* RuSr2BaSb2O6 [P3m1, #156]: DFT-r2SCAN (remark: doubtful: the cell and its end members may not have kept one structure) enthalpy of mixing ΔH_mix from the P-3m1 end members Ba3RuSb2O6 and Sr3RuSb2O6 2.802 meV per atom
* RuSrBa2Sb2O6 [P-3m1, #164]: MACE-MPA-0 (machine-learned potential) (remark: doubtful: the cell and its end members may not have kept one structure) enthalpy of mixing ΔH_mix from the P-3m1 end members Ba3RuSb2O6 and Sr3RuSb2O6 -2.229 meV per atom